Calculated properties

## Ti$_{3}$Bi (space group P6$_{3}$/mmc), (0001) plane strained biaxially by +2%
PET-OMAD-S (machine-learned potential) results
energy relative to the unstrained cell: 7.581 meV/atom
mean in-plane stress, positive in tension: 3.233 GPa

## GeSi$_{5}$ (space group P3m1), at 4 gigapascals
GFN1-xTB (tight binding) results
calculated smallest direct gap: 0.995 eV

## zinc-blende GaP (space group F-43m), -2% biaxial strain in the (001) plane
PET-OMat-S (machine-learned potential) results
energy relative to the unstrained cell: 7.173 meV/atom
mean in-plane stress, positive in tension: -2.777 GPa

## Hf2TiNiSi4 (space group Pm)
GGA-PBEsol results
volume: 15.3 Å³ per atom

## Cu2Sb (space group P4/nmm), -1% uniaxial strain along [110]
vdW-DF2 results
density of states within about 0.2 eV of the Fermi level: 0.378 states/eV per atom

## Sb2Te3 (space group R-3m), +1.5% biaxial strain in the (0001) plane
r²SCAN+rVV10 results
energy relative to the unstrained cell: 3.286 meV/atom
mean in-plane stress, positive in tension: 1.056 GPa

## Ga4Se3S, sheet
r²SCAN results
mean distance to the nearest neighbour: 2.413 Å
height between the outermost atoms: 4.798 Å
lattice constant a: 3.723 Å
lattice constant b: 6.447 Å
mean distance from the Ga site to its 4 nearest neighbours: 2.434 Å

## Mg6SnZnSe8 (space group C2/m), -3% biaxial strain in the (001) plane, other dimensions held
HSE06@PBE results
calculated band gap: 0.71 eV

## Na$_{4}$CuPdF$_{8}$ (space group P$\bar{1}$), (100) plane strained biaxially by -0.8%
r²SCAN results
longest distance from Na to its first shell of neighbours: 2.611 Å

## In$_{2}$Ga$_{2}$Se$_{3}$Te (space group P3m1), [1$\bar{1}$00]–[0001] shear strain: +1.5%
r²SCAN+D3(BJ) results
energy relative to the unstrained cell: 0.187 meV/atom
shear stress: 0.134 GPa

## ordered Hf$_{0.5}$Zr$_{0.5}$O$_{2}$ (space group I4$_{1}$/a), [001] axis strained by +1.5%, remaining dimensions unchanged
optB88-vdW results
hole mass (harmonic mean over directions): 1.264 m_e

## Mg$_{2}$InGa$_{3}$O$_{8}$ (space group R$\bar{3}$m), (0001) plane strained biaxially by +1.6%
MACE-MPA-0 (machine-learned potential) results
energy relative to the unstrained cell: 5.485 meV/atom
mean in-plane stress, positive in tension: 4.723 GPa

## Ag3Sb (space group Pmmn), +2% biaxial strain in the (010) plane, other dimensions held
GGA-PBE results
density of states within about 0.2 eV of the Fermi level: 0.259 states/eV per atom
energy relative to the unstrained cell: 7.777 meV/atom
mean in-plane stress, positive in tension: 2.949 GPa

## Hf2ZrNbO8 (space group Pmm2), +1.6% biaxial strain in the (001) plane
GGA-PBEsol results
remark: doubtful
density of states within about 0.4 eV of the Fermi level: 0.301 states/eV per atom

## CrMoN2 (space group P-3m1), -2.25% biaxial strain in the (11-20) plane
WC results
remark: doubtful
density of states within about 0.2 eV of the Fermi level: 0.666 states/eV per atom
mean Fermi velocity: 4.345 10⁵ m/s

## PtNi3SiGe3 (space group Pm), on the lattice of CoNi3SiGe3
optB86b-vdW results
calculated band gap: 0.00 eV